formula; system; functional; remark; q(E_F = E_VBM), a-ZrO2 [e]; stable charge state with the Fermi level at the conduction band minimum of a-ZrO2 [e]
V_O defect in the interface region of a-ZrO2 on a-Al2O3; a-Al2O3 side of interface 1, d = 1.9 Å; r²SCAN; "one site in one model; shallow levels aren't counted; includes a wider rearrangement of the stack; a lower structure may be missing"; 2; 0.00